First-principles data

formula & space group & system & functional & CBM depth below vacuum [eV] \\
\hline
Mg$_{2}$CdZnO$_{4}$ (magnesium cadmium zinc oxide) & No. 8 & (010) face, film thickness 8.4 Å & PBE & 4.0 \\